DFT results

| Formula | System | Theory | Remark | Arrhenius parameter E_a for the rate constant from the adsorbed state at 250 °C [eV] | log10 of the rate constant from the adsorbed state in s⁻¹ at 250 °C | lg(k_rev/s⁻¹), T = 250 °C | log10 of the reactive sticking probability at 250 °C |
|---|---|---|---|---|---|---|---|
| pristine Cu(111) | reaction [C2H5O]* + Hf(MeCp)2Me(OMe) → Me* + [C2H5O]Hf(MeCp)2(OMe) (Hf(MeCp)2Me(OMe) = methoxo(methyl)bis(methylcyclopentadienyl)hafnium) at a full inhibitor layer of ethanol (bound by EtOH → C2H5O* + ½ H2; 4.7 per nm²), 1.48 nm² supercell, gas pressure 10 Pa | transition-state theory on rev-vdW-DF2//r2SCAN+rVV10 | not checked against measurements; an unconfirmed saddle; with estimated vibrations | 1.38 | -0.5 | -5.4 | -15.1 |